{"formula": "lutetium-doped wurtzite AlN (8.33% of cation sites)", "case": "(0001) film, +2% biaxial strain, one Al₄₄Lu₄N₄₈ SQS", "xc": "GGA-PBEsol", "remark": "the same calculation in r2SCAN+rVV10 missed its lab check", "ε∞ (E ⊥ c)": 4.85, "ε_∞,∥": 5.07}
{"formula": "wz-GaN:Be,Ti with 8.33% Be and 8.33% Ti as percentages of all cation sites", "case": "stress-free, Ga₄₀Be₄Ti₄N₄₈ SQS supercell, one configuration", "xc": "r²SCAN", "remark": "the same calculation in r2SCAN+rVV10 missed its lab check", "ε∞ (E ⊥ c)": 5.64, "ε_∞,∥": 5.90}
{"formula": "yttrium-doped wurtzite GaN (16.7% of cation sites)", "case": "stress-free, Ga₄₀Y₈N₄₈ SQS supercell, one configuration", "xc": "r2SCAN+rVV10", "remark": "this method missed its lab check", "ε∞ (E ⊥ c)": 5.76, "ε_∞,∥": 5.86}
{"formula": "erbium-doped wurtzite AlN (25% of cation sites)", "case": "stress-free, Al₃₆Er₁₂N₄₈ SQS supercell, one configuration", "xc": "GGA-PBEsol", "remark": "the same calculation in r2SCAN+rVV10 missed its lab check", "ε∞ (E ⊥ c)": 5.37, "ε_∞,∥": 5.53}
{"formula": "w-AlN:Sc with Sc at 25% of cation sites, located in every other (0001) cation plane", "case": "Al₃₆Sc₁₂N₄₈ cell at its equilibrium lattice parameters", "xc": "r²SCAN", "remark": "the same calculation in r2SCAN+rVV10 missed its lab check", "ε∞ (E ⊥ c)": 4.82, "ε_∞,∥": 4.92}
{"formula": "wz-AlN:Zn,Si with 8.33% Zn and 8.33% Si as percentages of all cation sites", "case": "(0001) film, +3% biaxial strain, one Al₄₀Zn₄Si₄N₄₈ SQS", "xc": "r²SCAN", "remark": "the same calculation in r2SCAN+rVV10 missed its lab check", "ε∞ (E ⊥ c)": 4.41, "ε_∞,∥": 4.56}
{"formula": "boron-doped wurtzite AlN (8.33% of cation sites)", "case": "(0001) film, -3% biaxial strain, one Al₄₄B₄N₄₈ SQS", "xc": "GGA-PBEsol", "remark": "the same calculation in r2SCAN+rVV10 missed its lab check", "ε∞ (E ⊥ c)": 4.55, "ε_∞,∥": 4.87}
{"formula": "wurtzite Al0.75Sc0.25N with Ga on 8.33% of the cation sites", "case": "(0001) film at -1% biaxial strain, one quasi-random Al32Sc12Ga4N48 cell", "xc": "GGA-PBEsol", "remark": "the same calculation in r2SCAN+rVV10 missed its lab check", "ε∞ (E ⊥ c)": 5.28, "ε_∞,∥": 5.54}
{"formula": "wz-GaN:Zn,Hf with 16.7% Zn and 16.7% Hf as percentages of all cation sites", "case": "(0001) film, +2% biaxial strain, one Ga₃₂Zn₈Hf₈N₄₈ SQS", "xc": "r²SCAN", "remark": "the same calculation in r2SCAN+rVV10 missed its lab check", "ε∞ (E ⊥ c)": 5.99, "ε_∞,∥": 6.12}
{"formula": "lanthanum-doped wurtzite GaN (4.17% of cation sites)", "case": "stress-free, Ga₄₆La₂N₄₈ SQS supercell, one configuration", "xc": "r²SCAN", "remark": "the same calculation in r2SCAN+rVV10 missed its lab check", "ε∞ (E ⊥ c)": 5.60, "ε_∞,∥": 5.74}
{"formula": "wz-AlN:Ca,Zr with 16.7% Ca and 16.7% Zr as percentages of all cation sites", "case": "(0001) film, 0% biaxial strain, one Al₃₂Ca₈Zr₈N₄₈ SQS", "xc": "LDA", "remark": "the same calculation in r2SCAN+rVV10 missed its lab check", "ε∞ (E ⊥ c)": 5.56, "ε_∞,∥": 5.75}
{"formula": "wz-GaN:Zn,Ge with 16.7% Zn and 16.7% Ge as percentages of all cation sites", "case": "stress-free, Ga₃₂Zn₈Ge₈N₄₈ SQS supercell, one configuration", "xc": "r2SCAN+rVV10", "remark": "this method missed its lab check", "ε∞ (E ⊥ c)": 5.64, "ε_∞,∥": 5.82}
{"formula": "wz-AlN:Mg,Mo with 6.25% Mg and 2.08% Mo as percentages of all cation sites", "case": "stress-free, Al₄₄Mg₃MoN₄₈ SQS supercell, one configuration", "xc": "r2SCAN+rVV10", "remark": "this method missed its lab check", "ε∞ (E ⊥ c)": 4.43, "ε_∞,∥": 4.72}
{"formula": "wurtzite Al₀.₇₅Sc₀.₂₅N with titanium substituted on 12.5% of cation sites and a compensating cation-vacancy concentration of 4.17% of cation sites", "case": "stress-free, Al₂₈Sc₁₂Ti₆N₄₈ SQS supercell, one configuration", "xc": "LDA", "remark": "the same calculation in r2SCAN+rVV10 missed its lab check", "ε∞ (E ⊥ c)": 5.93, "ε_∞,∥": 6.53}
{"formula": "indium-doped wurtzite GaN (8.33% of cation sites)", "case": "(0001) film, -3% biaxial strain, one Ga₄₄In₄N₄₈ SQS", "xc": "GGA-PBEsol", "remark": "the same calculation in r2SCAN+rVV10 missed its lab check", "ε∞ (E ⊥ c)": 5.81, "ε_∞,∥": 6.27}
{"formula": "lanthanum-doped wurtzite GaN (16.7% of cation sites)", "case": "(0001) film, -3% biaxial strain, one Ga₄₀La₈N₄₈ SQS", "xc": "LDA", "remark": "the same calculation in r2SCAN+rVV10 missed its lab check", "ε∞ (E ⊥ c)": 6.53, "ε_∞,∥": 6.87}